1. In6P4AsSb (P3m1): GFN1-xTB (tight binding) (remark: without LO-TO splitting) top zone-centre optical mode 351 cm-1
2. hexagonal Mn4HgGaC2 (P-6m2): MACE-MPA-0 (machine-learned potential) (remark: without LO-TO splitting) top zone-centre optical mode 522 cm-1